DFT results

GdPd2Si2 (space group I4/mmm), -1.5% uniaxial strain along [001] by HSE06 => net magnetic moment 1.4 μB/atom
YbMn2Ge2 (ytterbium manganese germanide) (space group I4/mmm, no. 139), +1.6% biaxial strain in the (001) plane, other dimensions held by LDA+SOC (remark: not the ground state; 4f moments left out) => net magnetic moment 0.9 μB/atom
Pr2O2Te (space group P-3m1, no. 164) by r2SCAN+SOC => net magnetic moment 0.8 μB/atom
Co-Pt-Cu-Al compound Co2PtCu4Al3 (space group P3m1, no. 156) by BEEF-vdW => net magnetic moment 0.2 μB/atom
Mn-Pd compound MnPd (space group P4/mmm, no. 123), +2% biaxial strain in the (001) plane by r2SCAN (remark: not the ground state; doubtful: it relaxed to a cell whose proportions differ from the given one's by over 8%) => net magnetic moment 2.3 μB/atom
Cs2NaMnClF5 (space group I4mm, no. 107) by optB88-vdW => net magnetic moment 0.4 μB/atom
Ta-W-Co compound TaWCo6 (space group Pmm2, no. 25), -1% biaxial strain in the (001) plane by r2SCAN => net magnetic moment 0.4 μB/atom
RuCo3GeSi3 (space group R3), -3% biaxial strain in the (0001) plane, other dimensions held by AM05 (remark: doubtful: the smearing may have much effect on the result) => net magnetic moment 0.0 μB/atom
Fe4CoNi3 (space group P4/mmm) by r2SCAN => net magnetic moment 1.9 μB/atom
EuAuBi (space group P63/mmc) by PBEsol+SOC => net magnetic moment 2.3 μB/atom
SrFeCr2O8 (strontium iron chromium oxide) (space group P-3m1, no. 164), -1% uniaxial strain along [11-20] by r2SCAN => net magnetic moment 0.3 μB/atom
Mn2CrGeS6 (space group R3, no. 146), +4.5% uniaxial strain along [0001] by PBEsol => net magnetic moment 0.6 μB/atom
MnFeZn4 (space group Immm), +2.25% shear strain between [100] and [001] by HSE06 => net magnetic moment 1.1 μB/atom
FeRh2Ge (iron rhodium germanide) (space group Fm-3m, no. 225), on the lattice of FeCo2Ge by r2SCAN => net magnetic moment 0.9 μB/atom; vs observed: unstrained FeRh2Ge (phase not stated): saturation moment per atom = 0.547 μB (77 K, in 3 kOe)
V-Rh compound VRh (space group Pmma, no. 51), on the lattice of NbRh by AM05 => net magnetic moment 0.4 μB/atom
CrMn2Co (space group Fm-3m), +2.4% biaxial strain in the (110) plane, other dimensions held by LDA (remark: doubtful) => net magnetic moment 1.2 μB/atom
VTe2 (vanadium telluride) (space group R3m, no. 160), at 0.5 GPa by MS-B86bl => net magnetic moment 0.3 μB/atom
C10H10FeN4O10 (space group P-1, no. 2), at 1.5 GPa by LDA+U => net magnetic moment 0.1 μB/atom
FeCuC5N6O (space group I4mm), +0.8% biaxial strain in the (110) plane by HSE06 => net magnetic moment 0.1 μB/atom
GdHgGa (space group P63/mmc), -1% uniaxial strain along [1-100] by PBEsol => net magnetic moment 2.5 μB/atom
Pb2FeNbO6 (lead iron niobium oxide) (space group Fm-3m, no. 225), +0.8% uniaxial strain along [110] by r2SCAN (remark: not the ground state) => net magnetic moment 0.5 μB/atom
Ti2NbTe4 (titanium niobium telluride) (space group C2/m, no. 12), +2.25% biaxial strain in the (001) plane, other dimensions held by PBEsol => net magnetic moment 0.1 μB/atom
Co-Pt-Ni-Al compound Co4PtNiAl2 (space group Cmmm, no. 65) by PBEsol+SOC => net magnetic moment 0.7 μB/atom
Rh-Ni compound Rh3Ni (space group P63/mmc, no. 194), at 8 GPa by MS0 => net magnetic moment 0.6 μB/atom